{"compound": "Mg3Rh2Zn4", "space_group": "#12", "system": "(100) surface, 8.3 Å film", "method": "PET-OMat-S (machine-learned potential)", "specific surface energy [J m⁻²]": 1.30}
{"compound": "Ag8P", "space_group": "I4/mmm", "system": "(100) surface, 8.6 Å film", "method": "DFT-HSE06", "remark": "doubtful: it includes the strain energy of another functional's geometry", "specific surface energy [J m⁻²]": 0.78}
{"compound": "PtNi3", "space_group": "R-3m", "system": "(11-20) surface, 6.5 Å film", "method": "BEEF-vdW", "remark": "doubtful: it includes the strain energy of another functional's geometry", "specific surface energy [J m⁻²]": 1.95}
{"compound": "Zr4CSb2As", "space_group": "P-3m1", "system": "(11-20) surface, 9.0 Å film", "method": "DFT-r2SCAN", "specific surface energy [J m⁻²]": 1.36}
{"compound": "Cd2STe", "space_group": "#160", "system": "(11-20) surface, 8.7 Å film", "method": "DFT (LDA)", "remark": "doubtful: it includes the strain energy of another functional's geometry", "specific surface energy [J m⁻²]": 0.33}
{"compound": "Zr3NO", "space_group": "#148", "system": "(0001) surface, 15.6 Å film", "method": "SOGGA", "remark": "doubtful: it includes the strain energy of another functional's geometry", "specific surface energy [J m⁻²]": 1.86}
{"compound": "Y2SiS", "space_group": "#141", "system": "(101) surface, 10.1 Å film", "method": "SevenNet-0 (machine-learned potential)", "specific surface energy [J m⁻²]": 1.14}
{"compound": "La2Pt2In", "space_group": "#127", "system": "(100) surface, 7.8 Å film", "method": "DFT-r2SCAN", "specific surface energy [J m⁻²]": 1.27}
{"compound": "Ti6Ta2Mo", "space_group": "#147", "system": "(0001) surface, 5.6 Å film", "method": "N12", "remark": "doubtful: it includes the strain energy of another functional's geometry", "specific surface energy [J m⁻²]": 2.34}
{"compound": "ZrTiGeSi3", "space_group": "#5", "system": "(100) surface, 6.5 Å film", "method": "r2SCAN+rVV10", "remark": "doubtful: it includes the strain energy of another functional's geometry", "specific surface energy [J m⁻²]": 1.86}
{"compound": "BaLaTe2", "space_group": "R-3m", "system": "(10-10) surface, 6.7 Å film", "method": "MACE-MPA-0 (machine-learned potential)", "specific surface energy [J m⁻²]": 0.67}
{"compound": "Ti3Mo2", "space_group": "#166", "system": "(0001) surface, 4.6 Å film", "method": "DFT-HSE06", "remark": "doubtful: it includes the strain energy of another functional's geometry", "specific surface energy [J m⁻²]": 2.40}
{"compound": "Zr2TiN", "space_group": "#71", "system": "(100) surface, 8.2 Å film", "method": "DFT-HSE06", "remark": "doubtful: it includes the strain energy of another functional's geometry", "specific surface energy [J m⁻²]": 2.44}
{"compound": "SrCa5S6", "space_group": "C2/m", "system": "(010) surface, 18.1 Å film", "method": "DFT-r2SCAN", "specific surface energy [J m⁻²]": 1.06}
{"compound": "Pt2B", "space_group": "#58", "system": "(010) surface, 5.6 Å film", "method": "DFT-PBEsol", "specific surface energy [J m⁻²]": 2.26}
{"compound": "La2Zn3Al6", "space_group": "#189", "system": "(10-10) surface, 13.4 Å film", "method": "mBEEF", "remark": "doubtful: it includes the strain energy of another functional's geometry", "specific surface energy [J m⁻²]": 1.27}
{"compound": "PoSe3", "space_group": "#229", "system": "(001) surface, 8.8 Å film", "method": "SCAN+rVV10", "remark": "doubtful: it includes the strain energy of another functional's geometry", "specific surface energy [J m⁻²]": 0.34}
{"compound": "Y4PtZn2Al", "space_group": "#166", "system": "(11-20) surface, 12.4 Å film", "method": "DFT-r2SCAN", "specific surface energy [J m⁻²]": 1.13}
{"compound": "Ti2Co", "space_group": "#140", "system": "(100) surface, 11.6 Å film", "method": "DFT-HSE06", "remark": "doubtful: it includes the strain energy of another functional's geometry", "specific surface energy [J m⁻²]": 2.35}
{"compound": "SrAg2GaSi", "space_group": "#107", "system": "(100) surface, 6.7 Å film", "method": "DFT-PBEsol", "specific surface energy [J m⁻²]": 1.03}
{"compound": "V5GaGe2", "space_group": "#140", "system": "(101) surface, 10.6 Å film", "method": "DFT-r2SCAN", "specific surface energy [J m⁻²]": 2.11}
{"compound": "WRu3", "space_group": "I4/mmm", "system": "(100) surface, 9.5 Å film", "method": "DFT-HSE06", "remark": "doubtful: it includes the strain energy of another functional's geometry", "specific surface energy [J m⁻²]": 3.40}
{"compound": "CoRhAs2", "space_group": "P21/m", "system": "(010) surface, 3.5 Å film", "method": "WC", "remark": "doubtful: it includes the strain energy of another functional's geometry", "specific surface energy [J m⁻²]": 0.71}
{"compound": "MgSc4PtCu2", "space_group": "#166", "system": "(10-10) surface, 4.0 Å film", "method": "DFT-HSE06", "remark": "doubtful: it includes the strain energy of another functional's geometry", "specific surface energy [J m⁻²]": 1.39}